Computed values

[PET-OMat-S (machine-learned potential)] Ru₅Co (P4/mmm, tetragonal): formation energy = 0.15 eV per atom